## SrNb₁₅C₈ (space group Cm)
r2SCAN results
net magnetization: 0.00 Bohr magnetons per atom

## Sc₃Cu₄Si₄ (space group Immm)
r2SCAN results
net magnetization: 0.00 Bohr magnetons per atom

## Nd₃Cu₄Ge₄ (space group Immm)
r2SCAN results
remark: 4f moments left out
net magnetization: 0.00 Bohr magnetons per atom

## Bi2In4Se9 (space group P21/m)
r2SCAN+rVV10 results
net magnetization: 0.00 Bohr magnetons per atom

## CdMn₁₆Cr₇O₃₂ (space group P1)
HSE06 results
remark: the magnetic order is undecided
net magnetization: 0.07 Bohr magnetons per atom

## MgB (space group R-3m)
r2SCAN results
net magnetization: 0.00 Bohr magnetons per atom

## ZnBe₂S₃ (space group Cmc2₁)
r2SCAN results
net magnetization: 0.00 Bohr magnetons per atom

## Li₃PS₄ (space group I4̄2m)
r2SCAN results
net magnetization: 0.00 Bohr magnetons per atom

## Pd7WSe16 (space group R-3)
r2SCAN+rVV10 results
net magnetization: 0.00 Bohr magnetons per atom

## Cu₃InTe₄ (space group I4̄2m)
r2SCAN+rVV10 results
net magnetization: 0.00 Bohr magnetons per atom

## α-Cs₂MoO₄
HSE06 results
net magnetization: 0.00 Bohr magnetons per atom

## DyBiTe (space group P4/nmm)
r2SCAN+rVV10 results
remark: 4f moments left out
net magnetization: 0.00 Bohr magnetons per atom

## Ag₂HgSI₂ (space group Cmc2₁)
r2SCAN+rVV10 results
net magnetization: 0.00 Bohr magnetons per atom

## K₂HfSe₃ (space group C2/m)
r2SCAN+rVV10 results
net magnetization: 0.00 Bohr magnetons per atom

## Rb2SnAs2Se6 (space group P-3)
vdW-DF3-opt2 results
net magnetization: 0.00 Bohr magnetons per atom

## Sc3FeC4 (space group Immm)
r2SCAN results
net magnetization: 0.00 Bohr magnetons per atom

## Cu₇Au (space group P4/mmm)
r2SCAN+rVV10 results
net magnetization: 0.00 Bohr magnetons per atom

## TlAc₃O₆ (space group Cmc2₁)
r2SCAN results
net magnetization: 0.00 Bohr magnetons per atom

## B20 CoGe
r2SCAN results
remark: the magnetic order is undecided
net magnetization: 0.00 Bohr magnetons per atom

## Mg2GaSbO6 (space group R3)
r2SCAN results
net magnetization: 0.00 Bohr magnetons per atom

## AuScS2 (space group R-3m)
r2SCAN results
net magnetization: 0.00 Bohr magnetons per atom

## Mg₆PdIn₃ (space group P4/mmm)
r2SCAN results
net magnetization: 0.00 Bohr magnetons per atom

## MgRh₃ (space group Imm2)
PBEsol results
net magnetization: 0.00 Bohr magnetons per atom

## ferberite (FeWO4) (space group P2/c)
r2SCAN results
net magnetization: 0.00 Bohr magnetons per atom